First-principles data

| crystal | symmetry | functional | remark | formation enthalpy [eV per atom] | experimental value |
|---|---|---|---|---|---|
| SnSi₅ | P2/m | r2SCAN | - | 0.09 | - |
| RbKCl₂ | P4/mmm | MACE-MPA-0 (machine-learned potential) | - | -2.04 | - |
| MgPbSSe | R3m | PBEsol | doubtful: it includes the strain energy of another functional's geometry | -0.89 | - |
| alpha-tin monoxide | - | LDA | - | -1.51 | formation enthalpy = -286 kJ/mol (tetragonal) |
| Ba₆N₂BiSb | P6̄m2 | RPBE | - | -0.72 | - |
| NbTiCN | I4̄m2 | PBEsol | - | -1.23 | - |
| RuPt₄ | I4/mmm | PBEsol | doubtful: it includes the strain energy of another functional's geometry | 0.00 | - |
| AuCu₂Sn₃ | C2/m | PBEsol | - | -0.12 | - |
| NbVMoO8 | Cm | r2SCAN | - | -2.47 | - |
| Pb₂SSe | P4mm | PET-OMAD-S (machine-learned potential) | - | -0.53 | - |
| HfZrSi₂O₈ | C222 | PBE | - | -2.84 | - |
| HfTi₂N₃ | Immm | RPBE | doubtful: it includes the strain energy of another functional's geometry | -1.72 | - |
| Al₃As₂Sb | P3m1 | PBE | - | -0.34 | - |
| HgSbTe2 | P-6m2 | MACE-MPA-0 (machine-learned potential) | - | 0.01 | - |
| InGaAlAs3 | P3m1 | r2SCAN+D3(BJ) | doubtful: it includes the strain energy of another functional's geometry | -0.43 | - |
| Ga₂AlSbAs₂ | Cm | r2SCAN | doubtful: it includes the strain energy of another functional's geometry | -0.40 | - |